Calculated properties

IrRh2Zn (100) (I-4m2, no. 119) (7.6 Å thick) was studied in rVV10, where its density of states N(E) averaged over approximately E_F ± 0.2 eV equals 1.016 states/eV per atom. Within DFT-HSE06, a film with its surfaces parallel to the (11-20) planes of RbPdF6 (ca. 8 Å thick, in the ordered crystal's own setting) (remark: doubtful: the average over energy may be far from the value at the Fermi level itself, and can even change the other way) is found to have a density of states N(E) averaged over approximately E_F ± 0.2 eV of 0.459 states/eV per atom. Within DFT-r2SCAN, CuGe2P3 (Imm2, no. 44) is found to have a density of states N(E) averaged over approximately E_F ± 0.2 eV of 0.046 states/eV per atom. Within DFT (LDA), Fe3As (0001) (P63/mmc, no. 194) (6.3 Å thick) is found to have a density of states N(E) averaged over approximately E_F ± 0.2 eV of 1.036 states/eV per atom, a spin polarization around the Fermi energy of -33.82 % and a maximum site-projected spin moment of 2.784 Bohr magnetons. A (11-20) film of BaPdAs (about 9 Å thick, with Pt for the outermost Pd) was studied in vdW-DF2, where its density of states N(E) averaged over approximately E_F ± 0.2 eV equals 0.829 states/eV per atom. The (0001) surface of Pd3In (P63/mmc) (20.4 Å film) was studied in MS-PBEl, where its density of states N(E) averaged over approximately E_F ± 0.2 eV equals 0.868 states/eV per atom. MgLaIrSi2 (100) (I-4m2, no. 119) (8.2 Å thick) was studied in vdW-DF2, where its density of states N(E) averaged over approximately E_F ± 0.2 eV equals 0.651 states/eV per atom. SrPtZn (010) (Pnma, no. 62) (6.7 Å thick) was studied in DFT-PBEsol, where its density of states N(E) averaged over approximately E_F ± 0.2 eV equals 0.350 states/eV per atom. Within DFT-r2SCAN, the (010) surface of MgCoAs (Pnma) (7.9 Å film) is found to have a density of states N(E) averaged over approximately E_F ± 0.2 eV of 0.626 states/eV per atom. Within rMS-RPBEl, Hf5Ru4Zn (101) (P4/mmm, no. 123) (12.6 Å thick) (remark: doubtful) is found to have a density of states N(E) averaged over approximately E_F ± 0.2 eV of 0.539 states/eV per atom. Within DFT-HSE06, Pt2PdSn6 (10-10) (P-3m1, no. 164) (11.8 Å thick) is found to have a density of states N(E) averaged over approximately E_F ± 0.2 eV of 0.391 states/eV per atom. Hf2ZrC2N (10-10) (P-3m1, no. 164) (8.4 Å thick) was studied in DFT-r2SCAN, where its density of states N(E) averaged over approximately E_F ± 0.2 eV equals 0.543 states/eV per atom. A sheet of 1T-NbTe2 (P-3m1) (4 layers) was studied in DFT (LDA), where its density of states N(E) averaged over approximately E_F ± 0.2 eV equals 0.642 states/eV per atom. Within TM, Ra2LaOsO6 (110) (Fm-3m, no. 225) (12.2 Å thick) (remark: not the ground state) is found to have a density of states N(E) averaged over approximately E_F ± 0.2 eV of 0.230 states/eV per atom, a spin polarization around the Fermi energy of 3.83 % and a maximum site-projected spin moment of 1.935 Bohr magnetons. Within DFT-PBEsol, Ti2Nb3N5 (C2/m, no. 12) is found to have a density of states N(E) averaged over approximately E_F ± 0.2 eV of 0.440 states/eV per atom. The (0001) surface of Au3In3Sb (R-3) (11.2 Å film) was studied in r2SCAN+D3(BJ)-ATM (remark: doubtful), where its density of states N(E) averaged over approximately E_F ± 0.2 eV equals 0.365 states/eV per atom. SrMnNiAs2 (I-4m2, no. 119) was studied in DFT-PBEsol, where its density of states N(E) averaged over approximately E_F ± 0.2 eV equals 0.603 states/eV per atom, its spin polarization around the Fermi energy equals 37.71 %, its G_H equals 29.55 GPa, its E_VRH equals 77.49 GPa, its elastic constant C11 equals 127.0 GPa and its elastic constant C12 equals 41.89 GPa. Within HISS, Ni5GeAs2 (Immm, no. 71) is found to have a density of states N(E) averaged over approximately E_F ± 0.2 eV of 0.360 states/eV per atom. LaYNiCu (110) (Amm2, no. 38) (8.5 Å thick) was studied in DFT-PBEsol, where its density of states N(E) averaged over approximately E_F ± 0.2 eV equals 1.063 states/eV per atom. ErAu4 (110) (I4/m, no. 87) (9.4 Å thick) was studied in DFT-PBEsol, where its density of states N(E) averaged over approximately E_F ± 0.2 eV equals 1.716 states/eV per atom, its spin polarization around the Fermi energy equals -82.74 % and its maximum site-projected spin moment equals 2.546 Bohr magnetons. Within DFT-r2SCAN, the (10-10) surface of LuRe2 (P63/mmc) (9.2 Å film) is found to have a density of states N(E) averaged over approximately E_F ± 0.2 eV of 0.572 states/eV per atom. Within DFT-HSE06, HfPd2Si2 (I4/mmm) is found to have a density of states N(E) averaged over approximately E_F ± 0.2 eV of 0.346 states/eV per atom. Within WC, LaRh2Si2N (100) (I4/mmm, no. 139) (8.0 Å thick) is found to have a density of states N(E) averaged over approximately E_F ± 0.2 eV of 0.473 states/eV per atom. MgPt2Al (110) (P4/mmm, no. 123) (10.2 Å thick) was studied in DFT (LDA), where its density of states N(E) averaged over approximately E_F ± 0.2 eV equals 0.391 states/eV per atom.